DFT results

At the r²SCAN level, rhombohedral Sr2PtHg in R3m shows an energy of formation of -0.59 eV per atom. At the r²SCANh level, MgPbP2 in I-42d (+2.4% uniaxial strain along [001]) shows an onset of strong absorption (10 per μm) of 1.895 eV, a reflectance at 589 nm of 41.60 %, a refractive index at 589 nm of 4.290, an extinction coefficient at 589 nm of 1.182, a refractive index at 193 nm of 1.675 and an extinction coefficient at 193 nm of 2.346. According to HSE, rhombohedral dititanium trisulfide in R-3 (ε_[11-20] = +1.5%, uniaxial) has a theoretical band gap of 0.00 eV. According to r²SCAN, orthorhombic Co2NiSiO4 in Fmm2 has a largest spin moment on one atom of 2.380 μB. At the LDA level, tetragonal BaSr2Lu2O6 in I4/mmm (in the unit cell of BaSr2Sc2O6) shows a hole mass (harmonic mean over directions) of 1.964 m_e. According to r²SCAN, LiBi in P63/mmc has a volume of 23.1 Å³ per atom. According to HSE, orthorhombic Cs2CdS2 in Ibam has a theoretical band gap of 3.29 eV. At the PET-OMat-S (machine-learned potential) level, TiAl3-type Pd3In in I4/mmm (-1.5% uniaxial strain along [100]) shows an energy relative to the unstrained cell of 0.988 meV/atom and a uniaxial stress, positive in tension of -1.164 GPa. According to HSE, triclinic Zr2CrWTa4C8 in P-1 (ε_biax = +3% in the (001) plane, all other strains zero) has a density of states within about 0.4 eV of the Fermi level of 0.254 states/eV per atom, a spin polarisation near the Fermi level of -5.41 %, a largest spin moment on one atom of 2.684 μB, an energy relative to the unstrained cell of 44.12 meV/atom and a mean in-plane stress, positive in tension of 19.63 GPa. At the HSE03 level, monoclinic RuNiCo4 in C2/m (in the unit cell of RuIrCo4) shows a theoretical band gap of 0.00 eV. At the HSE level, trigonal MgCd2Zn3S6 in P3m1 ((11-20) in-plane biaxial strain of +2%) shows a volume of 22.7 Å³ per atom. According to r²SCAN+rVV10, triclinic MnC18N5H16O4 in P-1 (ε_[001] = +1.5%, uniaxial) has a longest distance from O to its first shell of neighbours of 1.462 Å. According to r²SCAN, tetragonal WCrO6 in P4/nmm (at a pressure of 15 GPa) has a theoretical band gap of 0.00 eV. At the rev-vdW-DF2 level, orthorhombic NdS3 in Cmcm shows a volume of 20.4 Å³ per atom. At the GGA-PBEsol level, orthorhombic Pb5Sn2Te7 in Immm (ordering with Immm symmetry, 48% of pairs unlike) shows a volume of 32.8 Å³ per atom. At the PET-OMat-S (machine-learned potential) level, monoclinic Ca2GaSe4 in P21/c shows a volume of 26.6 Å³ per atom. At the GGA-PBEsol level, Ba6Zn2HgIn3 in Immm (+4.5% shear strain between [010] and [100]) shows a density of states within about 0.4 eV of the Fermi level of 0.724 states/eV per atom, an energy relative to the unstrained cell of 4.890 meV/atom and a shear stress of 0.991 GPa. According to HSE, tetragonal Ti2CoSi2 in P4/mbm has a theoretical band gap of 0.00 eV. At the r²SCAN+D3(BJ) level, rhombohedral COTe in R3m (ε_[11-20] = -1%, uniaxial) shows a volume of 27.3 Å³ per atom. According to PET-MAD-S 1.6 (machine-learned potential), tetragonal CaPbTe2 in P4/mmm has a lowest optical phonon at the zone centre (negative if imaginary) of 33.82 cm⁻¹. At the PET-MAD-S 1.6+D3(BJ) (machine-learned potential) level, CaBi2S4 in R-3m shows an energy of formation of -1.08 eV per atom. According to BEEF-vdW, monoclinic In2Ga2BAs5 in C2 (remark: doubtful: it includes the strain energy of another functional's geometry) has an energy of formation of -0.04 eV per atom. At the MACE-MPA-0 (machine-learned potential) level, tetragonal RuIr8 in I4/mmm shows an elastic constant C44 of 267.4 GPa, a Poisson's ratio (Hill average) of 0.270, a longitudinal speed of sound in a polycrystal of 5.953 km/s, a transverse speed of sound in a polycrystal of 3.340 km/s and an elastic Debye temperature of 455.7 K. At the HSEsol level, tetragonal ScTaAu8 in P4/m shows a density of states within about 0.2 eV of the Fermi level of 0.235 states/eV per atom.